{"formula": "FePt2Sn4", "sg": "P-1", "case": "Ni substituting for Fe, 1 in 4", "xc": "GGA-PBEsol", "density of states within about 0.4 eV of the Fermi level [states/eV per atom]": 0.460, "spin polarisation near the Fermi level [%]": -10.08, "net spin moment of the cell [μB]": 2.11, "largest spin moment on one atom [μB]": 2.285}
{"formula": "GaAl4N5", "sg": "I4/m", "case": "(110) surface, 4.6 Å film", "xc": "LDA", "remark": "doubtful: it includes the strain energy of another functional's geometry", "surface energy [J/m²]": 2.78}